GGA-PBEsol predicts that Cs3KRb2S6 [Imm2] has an E_f of -1.0 eV atom⁻¹.
DFT-LDA gives a two-dimensional structure of trigonal lead iodide [P3m1] (1 ML) (remark: doubtful: it includes the strain energy of another functional's geometry) an E_f of -0.9 eV atom⁻¹.
GGA-PBEsol gives rock-salt silver fluoride an E_f of -0.8 eV atom⁻¹. Experimentally, AgF (Fm-3m) has a formation enthalpy of -202.9 kJ/mol (298 K).
RPA@r2SCAN gives orthorhombic ordered Ba0.25Sr0.75O2 [Immm] an E_f of -2.1 eV atom⁻¹.
mBEEF gives Cu2Ge3O8 [C2/m] (remark: not the ground state; doubtful: it includes the strain energy of another functional's geometry) an E_f of -1.5 eV atom⁻¹.
PET-MAD-S 1.6 (machine-learned potential) predicts that alpha′-Ag3In [Pm-3m] has an E_f of 0.0 eV atom⁻¹.
GGA-PBEsol predicts that monoclinic lanthanum niobate has an E_f of -3.2 eV atom⁻¹.
rev-vdW-DF2 gives monoclinic ordered InGaTe0.5S2.5 [Cm] an E_f of -0.6 eV atom⁻¹.